Calculated properties

| crystal | symmetry | system | method | result |
|---|---|---|---|---|
| Ni2Pd3Cu2Au | No. 115 | double counting: fixed, bands: r2scan, kelvin: 600 | r²SCAN+DMFT at 600 K with a fixed double counting | smaller of the magnetic-ion shares of the valence and conduction band edge states in DMFT, taken as 0 when no gap exists or a wide band sets it 0.00 % |
| Sr4O2(SO4)S | No. 1 | - | r²SCAN | formation enthalpy -2.54 eV per atom |